DFT results

Crystal; Space group; Theory; Result
Sn3Te2Cl2; C2/m; r2SCAN+rVV10; cell volume per atom 31.2 Å³/atom
C5H5N3OS; P21/c; r2SCAN+rVV10; "S NQCC (absolute value) 45.1 MHz; S NQR frequency ν_NQR (highest line) 24.2 MHz"
YSiS3; P21/c; r2SCAN; "G-modulus 25.7 GPa; Young's modulus 66.6 GPa; Poisson's ratio ν 0.29; ρ_calc 3.31 g/cc; modulus of hydrostatic compression 51.7 GPa; universal anisotropy factor AU 1.0"
Ti2KCl6; C2/m; r2SCAN+U+rVV10; "energy above the hull (EAH) 7 meV/atom; ρ_calc 2.38 g/cc"
Al2Ag3Ca2; C2/m; r2SCAN; "color coordinate L* 81; a* (CIELAB colour) 4; b* value 2; C*ab 4"
PuU3K4O12; Im-3m; r2SCAN+U shifted to the HSE06 gap; "absorption coefficient at 589 nm from direct transitions 0.00 per μm; ideal solar cell efficiency for a 0.5 μm thick absorber with direct absorption only 0.6 %"
Sn2Ag2Ba3; C2/m; r2SCAN; "imaginary dielectric function ε2 (interband only) at 3 eV 7.0; imaginary dielectric function ε2 (interband only) at 5 eV 5.6"
Re2O7; P212121; r2SCAN+rVV10 shifted to the HSE06 gap; "photon energy at which the direct absorption coefficient reaches 1 μm⁻¹ 4.18 eV; theoretical absorption onset relative to the band gap 0.04 eV; photon energy at which the direct absorption coefficient reaches 10 μm⁻¹ 4.45 eV; absorption coefficient at 589 nm from direct transitions 0.00 per μm; ideal solar cell efficiency for a 0.5 μm thick absorber with direct absorption only 0.0 %"